DFT results

Na2Er2B2TeO10 (space group P21/c) (at 600 K) was studied in r²SCAN, where its percentage ratio of third-order to harmonic forces under classical thermal sampling equals 20, its percentage contribution of four-phonon processes to the scattering of heat-carrying phonons equals 16 and its percentage of lattice thermal conductivity from wave-like tunnelling equals 26.

Within r²SCAN, alpha-MgH2 (space group P42/mnm) (at 600 K) is found to have a percentage ratio of third-order to harmonic forces under classical thermal sampling of 29, a percentage contribution of four-phonon processes to the scattering of heat-carrying phonons of 12 and a percentage of lattice thermal conductivity from wave-like tunnelling of 3.

monoclinic InGa₂As₃ (space group #9) (at 300 K) was studied in r²SCAN+rVV10, where its percentage ratio of third-order to harmonic forces under classical thermal sampling equals 17, its percentage contribution of four-phonon processes to the scattering of heat-carrying phonons equals 10 and its percentage of lattice thermal conductivity from wave-like tunnelling equals 1.

trigonal ZnInMoF₆ (space group #149) (at 300 K) was studied in r²SCAN+U, where its percentage ratio of third-order to harmonic forces under classical thermal sampling equals 23, its percentage contribution of four-phonon processes to the scattering of heat-carrying phonons equals 32 and its percentage of lattice thermal conductivity from wave-like tunnelling equals 29.

monoclinic LuY₁₅O₂₄ (space group #5) (at 600 K) was studied in r²SCAN, where its percentage ratio of third-order to harmonic forces under classical thermal sampling equals 20, its percentage contribution of four-phonon processes to the scattering of heat-carrying phonons equals 4 and its percentage of lattice thermal conductivity from wave-like tunnelling equals 16.

Within r²SCAN+rVV10, monoclinic Ca₆TeSe₅ (space group #12) (at 600 K) is found to have a percentage ratio of third-order to harmonic forces under classical thermal sampling of 26 and a percentage contribution of four-phonon processes to the scattering of heat-carrying phonons of 14.

Sr2AlO3F (space group P4/nmm) (at 300 K) was studied in r²SCAN, where its percentage ratio of third-order to harmonic forces under classical thermal sampling equals 14, its percentage contribution of four-phonon processes to the scattering of heat-carrying phonons equals 9 and its percentage of lattice thermal conductivity from wave-like tunnelling equals 6.

Within r²SCAN, triclinic Rh(SO₄)F (space group #2) (at 300 K) is found to have a percentage ratio of third-order to harmonic forces under classical thermal sampling of 13, a percentage contribution of four-phonon processes to the scattering of heat-carrying phonons of 22 and a percentage of lattice thermal conductivity from wave-like tunnelling of 4.